Simulation summary

Formula	Symmetry	Case	Method	Remark	Result
Sr2MnB2O6	No. 166	-	r2SCAN+SOC	-	orbital moments (spins along [1 2 −3], Mn) 0.002 μB; orbital moments (spins along a, Mn) 0.002 μB
intermetallic Ba2AuIn3Sn4	No. 115	-	DFT-r2SCAN	-	field gradient Vzz (Au) -5.28 ×10²¹ V/m²; field gradient's asymmetry (Au) 0.00
BaGa2O4	Cc	-	DFT-r2SCAN	-	rms displacement along one axis at 298 K (Ba) 0.111 Å; rms displacement along one axis at 298 K (Ga) 0.089 Å; rms displacement along one axis at 298 K (O) 0.107 Å
AgAuIn4	P4/mmm	197Au Mössbauer spectrum	DFT-r2SCAN	-	quadrupole splitting (Au) 0.19 mm/s; field gradient Vzz (Au) 1.82 ×10²¹ V/m²; field gradient's asymmetry (Au) 0.00
potassium thallium osmium chloride (KTlOsCl6)	No. 5	-	r2SCAN+rVV10	-	hole mass (at 2° from c) 2.3 m_e; hole mass (at 2° from the normal to the bc plane) 46 m_e; hole mass (along b) 50 m_e
hexagonal lanthana	-	In_{i} diffusion, charge state +3	DFT-HSE06	-	migration barrier (within the (0 0 1) plane) 1.34 eV
pyrochlore lanthanum hafnium oxide	No. 227	Nb at the Hf position, in the growth limit that most favours this defect	r2SCAN with HSE06 band edges	-	formation energy with Fermi level in mid gap -0.83 eV
calcium bismuth vanadium oxide (Ca2BiVO6)	No. 36	Mo at the vanadium position, in the growth limit that most favours this defect	r2SCAN with HSE06 band edges	-	formation energy with Fermi level in mid gap 0.43 eV
potassium gadolinium gold selenide (KGdAuSe3)	No. 63	-	r2SCAN+rVV10	-	field gradient Vzz (Au) -7.76 ×10²¹ V/m²; field gradient's asymmetry (Au) 0.25; quadrupole coupling size (Au) 103 MHz; highest NQR line (Au) 51.9 MHz
barium bismuth ruthenium oxide (BaBiRuO6)	No. 149	-	DFT-r2SCAN	-	rms displacement along one axis at 0 K (Ba) 0.040 Å; rms displacement along one axis at 0 K (Bi) 0.030 Å; rms displacement along one axis at 0 K (Ru) 0.034 Å; rms displacement along one axis at 0 K (O) 0.060 Å
intermetallic Zr2NbPt	No. 40	-	DFT-r2SCAN	-	field gradient Vzz (Pt) -2.99 ×10²¹ V/m²; field gradient's asymmetry (Pt) 0.11
stibiocolumbite (NbSbO4)	-	Ni at the Nb position, in the growth limit that most favours this defect	r2SCAN with HSE06 band edges	further charges may be stable	formation energy with Fermi level at valence band top (charge -1) 5.71 eV; formation energy with Fermi level at valence band top (charge -2) 6.67 eV; formation energy with Fermi level at valence band top (charge -3) 7.48 eV